Calculated properties

Crystal & Case & Theory & Remark & Relative free energy of the product complex (PC) at 25 °C, with the sum of the isolated reactants set to zero [kJ mol⁻¹] \\
\hline
reaction of the OH⁻ anion with SiH$_2$(GeH$_3$)–GeH$_3$ (model compound for SiGe) that cleaves the Si–Ge linkage in water & extra explicit waters: 6, etchant: 1 M, mechanism: associative & ωB97M-V/C-PCM//B3LYP-D4 & this method missed its lab check & -55.4 \\
Si–Si backbond rupture by NH$_2$O⁻ in an aqueous medium at a Si(111) site modeled as a SiF-Si corner of a Si10 cage with H termination & extra explicit waters: 3, etchant: 1 M, mechanism: associative & r2SCAN-D4/SMD//B3LYP-D4 & this method missed its lab check & -97.3 \\
the aqueous cleavage of the Si-N bond of SiF3-N(SiH3)2 (a cluster model of silicon nitride) by F⁻ & 2 further explicit waters, etchant at 1 mol/L, associative path & LC-ωPBE-D3(BJ)/SMD//B3LYP-D4 & this method missed its lab check & -63.6 \\
aqueous OH⁻-mediated cleavage of Si-O in Si(OH)$_3$-OAl(OH)$_3$⁻, a cluster mimicking Al silicate & extra explicit waters: 3, etchant: 1 M, mechanism: associative & ωB97M-V/C-PCM//B3LYP-D4 & this method missed its lab check; continuum solvation is poor at so high a charge; includes the metal's uptake of water; the metal may hold too few waters; forms with a further bridge, which can be much lower, were left out & 10.4 \\
Si(OH)F$_2$–OSiH$_3$ + H$_3$O⁺(aq) (Si–O acid hydrolysis, SiO$_2$ cluster model) & 1 further explicit water, etchant at 1 mol/L, associative path & PBE0-D3(BJ)/SMD//B3LYP-D4 & this method missed its lab check; with so few waters the separated reactants lie too high, so the etchant seems too reactive & 47.9 \\
aqueous-phase scission of the germanium–oxygen bond in Ge(OH)$_3$-OGe(OH)$_3$ (a molecular model for GeO$_2$) by H$_3$PO$_4$ & extra explicit waters: 2, etchant: 1 M, mechanism: associative & ωB97M-V/SMD//B3LYP-D4 & this method missed its lab check & 9.3 \\
hydrolysis of the B-O bond in B(OH)$_2$-OSi(OH)$_3$ (a borosilicate glass cluster model) by water in aqueous solution & associative mechanism, in pure water, 2 extra water molecules treated explicitly & LC-ωPBE-D3(BJ)/SMD//B3LYP-D4 & this method missed its lab check & 13.1 \\
aqueous Sc-O scission with H$_2$O$_2$ as the etching species (no O-O cleavage, ScF$_2$(H$_2$O)-OSc(OH)$_2$(H$_2$O) cluster for Sc$_2$O$_3$) & 3 additional explicit H₂O, etchant at 1 mol L⁻¹, path starting with binding of the new group at the metal center & ωB97M-V/C-PCM//B3LYP-D4 & this method missed its lab check; includes the metal's uptake of water; the metal may hold too few waters; forms with a further bridge, which can be much lower, were left out & -99.1 \\
Si-Si bond cleavage in SiH(SiH$_3$)$_2$-SiH$_3$ (a cluster model of silicon) by OH⁻ in aqueous solution & 1 further explicit water, etchant at 1 mol/L, associative path & ωB97M-V/SMD//B3LYP-D4 & this method missed its lab check; with so few waters the separated reactants lie too high, so the etchant seems too reactive & -70.9 \\
reaction of the HF$_2$⁻ anion with Ga(OH)F(H$_2$O)–OGa(OH)$_2$(H$_2$O) (model compound for Ga$_2$O$_3$) that cleaves the Ga–O linkage in water & 3 additional explicit H₂O, etchant at 1 mol L⁻¹, path starting with binding of the new group at the metal center & PBE0-D3(BJ)/SMD//B3LYP-D4 & this method missed its lab check; includes the metal's uptake of water; the metal may hold too few waters; forms with a further bridge, which can be much lower, were left out & -30.7 \\
H$_3$O⁺-assisted cleavage of the Si–O bond by H$_3$PO$_4$ in water for the Si(OH)$_2$F-OSi(OH)$_3$ cluster model of SiO$_2$ & 3 more waters included explicitly, 1 mol dm⁻³ etchant with its components already associated, proceeds associatively & LC-ωPBE-D3(BJ)/SMD//B3LYP-D4 & this method missed its lab check & 35.3 \\
the aqueous cleavage of the Ge-O bond of GeH2(GeH3)-OH (a cluster model of germanium) by F⁻ & 3 further explicit waters, etchant at 1 mol/L, associative path & LC-ωPBE-D3(BJ)/SMD//B3LYP-D4 & this method missed its lab check & 89.4 \\
the aqueous cleavage of the Si-O bond of Si(OSiH3)3-OH (a cluster model of SiO2) by water (helped by F⁻) & 3 further explicit waters, etchant at 1 mol/L, associative path & PBE0-D3(BJ)/SMD//B3LYP-D4 & this method missed its lab check & 16.9 \\
neutral aqueous hydrolysis of GaF$_2$(H$_2$O)–OGa(OH)$_2$(H$_2$O) (a cluster mimicking Ga$_2$O$_3$) at the Ga–O bond & 3 extra explicit H2O, pure water, hydrolysis reaction & r2SCAN-D4/SMD//B3LYP-D4 & this method missed its lab check; includes the metal's uptake of water; the metal may hold too few waters; forms with a further bridge, which can be much lower, were left out & -30.6 \\
cleavage of the Si–N bond in the silicon nitride model cluster Si(NH$_2$)$_2$(OH)-N(SiH$_3$)$_2$ by aqueous HF$_2$⁻ in the presence of NH$_4$⁺ & 3 more waters included explicitly, 1 mol dm⁻³ etchant with its components already associated, proceeds associatively & PBE0-D3(BJ)/SMD//B3LYP-D4 & this method missed its lab check & -50.9 \\
aqueous cleavage of the Ga-O bond of Ga(OH)2(H2O)-OSn(OH)3 (a cluster model of an oxide of In, Ga, Zn or Sn, such as IGZO or ITO) by oxalic acid & 3 additional explicit H₂O, etchant at 1 mol L⁻¹, path starting with binding of the new group at the metal center & ωB97M-V/C-PCM//B3LYP-D4 & this method missed its lab check; includes the metal's uptake of water; the metal may hold too few waters; forms with a further bridge, which can be much lower, were left out & -124.1 \\